DFT results

We ran DFT-PBEsol on the band of the symmetric Si-O stretch of O bonded to C and Si (mixed with the Si-C stretch of CH2 bonded to C and Si; one mode per cell) at the reacting site after the step Si-H* + Si(nPr)(OMe)3 → Si-Si(nPr)(OMe)2* + MeOH on 2×1-reconstructed (100) face of silicon with one hydrogen atom chemisorbed on every dimer atom (cell covering 1.2 square nanometres) (remark: not checked against measurements; the product may have lower forms) and found that its IR intensity per cell from the dynamic dipole normal to the surface is 0.2 km/mol.
We ran DFT-PBEsol on the band of the C-O stretch of CO bonded to Mo (the higher in wavenumber of 2 such; one mode per cell) at the reacting site after the step Mo(CO)6 → Mo(CO)5* + CO on alpha-cristobalite SiO<sub>2</sub> (101) surface carrying 4.9 × 10¹⁴ single silanols/cm² (cell covering 1.6 square nanometres) (remark: not checked against measurements; the product may have lower forms) and found that its IR intensity per cell from the dynamic dipole normal to the surface is 70 km/mol.